{"formula": "BiCu2O2(PO4)", "sg": "Pnma", "xc": "r2SCAN+U", "calculated minimum vertical gap between the valence and conduction bands [eV]": 2.11}
{"formula": "AgSn2As3", "sg": "Cc", "xc": "r2SCAN+rVV10", "ρ_calc [g/cc]": 5.75, "decomposition energy (negative if stable) [meV per atom]": 39, "atomization energy per atom [eV/atom]": 3.22, "DOS at the Fermi level [per eV per atom]": 0.01}
{"formula": "KLaSi", "sg": "P4/nmm", "xc": "DFT (r2SCAN)", "ρ_calc [g/cc]": 2.92, "decomposition energy (negative if stable) [meV per atom]": 280, "atomization energy per atom [eV/atom]": 3.41, "DOS at the Fermi level [per eV per atom]": 0.28}
{"formula": "InMo(BO3)2", "sg": "C2/c", "xc": "hybrid DFT (HSE06)", "calculated bandgap energy [eV]": 3.23}
{"formula": "VNi3P3", "sg": "Pnma", "xc": "r2SCAN+rVV10", "E_form [eV/atom]": -0.60}
{"formula": "RuPd15Be16", "sg": "Fm-3m", "xc": "DFT (r2SCAN)", "ρ_calc [g/cc]": 8.64, "decomposition energy (negative if stable) [meV per atom]": -8, "atomization energy per atom [eV/atom]": 4.60, "DOS at the Fermi level [per eV per atom]": 0.22}
{"formula": "Rh2WO7", "sg": "P21/c", "xc": "r2SCAN+rVV10", "cell volume per atom [A^3/atom]": 10.7}
{"formula": "SrMgGe", "sg": "Pnma", "xc": "DFT (r2SCAN)", "cell volume per atom [A^3/atom]": 25.8}
{"formula": "Ba2GeO3", "sg": "P21/c", "xc": "r2SCAN+rVV10", "E_form [eV/atom]": -2.59}
{"formula": "LaMoN3", "sg": "C2/c", "xc": "DFT (PBEsol)", "cell volume per atom [A^3/atom]": 15.9}
{"formula": "MgCdGe2P4", "sg": "I-4", "case": "light: 520, lifetime: 1, gap: HSE06, bands: semilocal", "xc": "HSE06, with r2SCAN's spin-orbit correction", "calculated cell absorber Eg [eV]": 2.18}
{"formula": "Mg3Cd2O5", "sg": "P63/mmc", "xc": "DFT (r2SCAN)", "net spin moment [μB/atom]": 0.00}
{"formula": "MnCoNi5Al3", "sg": "R3m", "xc": "DFT (r2SCAN)", "G [GPa]": 75, "Young's modulus [GPa]": 196}
{"formula": "KBa2SrCrTiRu2O12", "sg": "Cmme", "xc": "DFT (r2SCAN)", "net spin moment [μB/atom]": 0.00}
{"formula": "MgV2Se4", "sg": "P2/c", "xc": "r2SCAN+rVV10", "site magnetic moment (max.) [Bohr magnetons]": 1.89, "saturation magnetisation μ_0M_s [T]": 0.32, "energy of the lowest non-ferromagnetic order relative to the ferromagnetic state [meV per magnetic atom]": 6}
{"formula": "LiMnF3", "sg": "R3c", "case": "(01-12) surface", "xc": "r2SCAN+U", "remark": "may be polar", "surface energy σ [J m⁻²]": 0.80}
{"formula": "Al2Hf3N5", "sg": "P63/mmc", "xc": "DFT (r2SCAN)", "E_form [eV/atom]": -1.42}
{"formula": "rhombohedral cesium germanium tribromide", "sg": "R3m", "xc": "r2SCAN+rVV10", "bulk modulus B0 [GPa]": 14}
{"formula": "Hf6MnSb2", "sg": "P-62m", "xc": "DFT (r2SCAN)", "site magnetic moment (max.) [Bohr magnetons]": 2.65, "saturation magnetisation μ_0M_s [T]": 0.00, "spin polarization ratio at the Fermi energy (absolute value) [%]": 0.00, "energy of the lowest non-ferromagnetic order relative to the ferromagnetic state [meV per magnetic atom]": -27.7}
{"formula": "FeNbTe2", "sg": "Pmna", "case": "double counting: fixed, kelvin: 600", "xc": "PBEsol+DMFT at 600 K with a fixed double counting", "spectral weight on magnetic ions normalised to the total at the poorer edge of the DMFT energy gap, assigned 0 if there is no gap or a broad band sets it [%]": 0.00}
{"formula": "Sr2NiRhO6", "sg": "I4/m", "xc": "r2SCAN+U", "ρ_calc [g/cc]": 5.99}
{"formula": "Y4MnN5", "sg": "Immm", "xc": "DFT (r2SCAN)", "calculated bandgap energy [eV]": 0.10}
{"formula": "CaNiO2", "sg": "R-3m", "xc": "r2SCAN+U", "cell volume per atom [A^3/atom]": 11.1}
{"formula": "InTiO3", "sg": "P2/m", "xc": "r2SCAN+U", "ρ_calc [g/cc]": 5.36, "decomposition energy (negative if stable) [meV per atom]": 142}
{"formula": "Pd5Te4", "sg": "P2/c", "xc": "r2SCAN+rVV10", "E_form [eV/atom]": -0.22}
{"formula": "Ba3ZnTiN4", "sg": "P-1", "case": "nonmagnetic calculation", "xc": "DFT (r2SCAN)", "calculated minimum vertical gap between the valence and conduction bands [eV]": 1.89}
{"formula": "V5Co2", "sg": "I4/mmm", "xc": "DFT (r2SCAN)", "cell volume per atom [A^3/atom]": 12.5}
{"formula": "Sr2LaScO5", "sg": "C2/c", "xc": "DFT (r2SCAN)", "calculated bandgap energy [eV]": 3.99}
{"formula": "MnRh3Sb4", "sg": "Pmc21", "xc": "r2SCAN+rVV10", "remark": "the magnetic order is undecided", "site magnetic moment (max.) [Bohr magnetons]": 3.79, "saturation magnetisation μ_0M_s [T]": 0.28, "spin polarization ratio at the Fermi energy (absolute value) [%]": 10, "energy of the lowest non-ferromagnetic order relative to the ferromagnetic state [meV per magnetic atom]": 0.0}
{"formula": "corundum-type V2O3", "sg": "R-3c", "xc": "constrained RPA (on r2SCAN's bands without spin)", "on-site exchange interaction J of the frontier d bands in the constrained random-phase approximation [eV]": 0.45, "ratio of the intersite electron-transfer energy cost to the hopping-induced orbital broadening": 0.91, "cRPA U/W ratio of the frontier d bands": 1.34, "on-site Coulomb repulsion U in the frontier d bands from constrained RPA [eV]": 3.6}
{"formula": "AgGaTeI2", "sg": "Cm", "xc": "r2SCAN+rVV10", "cell volume per atom [A^3/atom]": 33.8}
{"formula": "LiSr6Ca4Cr6O26", "sg": "P-3", "case": "double counting: following, bands: r2scan, kelvin: 600", "xc": "r2SCAN+DMFT at 600 K, paramagnetic", "paramagnetic DMFT band gap [eV]": 0.0, "largest long-time local moment (z component, paramagnetic DMFT) [Bohr magnetons]": 0.79, "largest unscreened (instantaneous) local moment along one axis within DMFT [Bohr magnetons]": 1.72}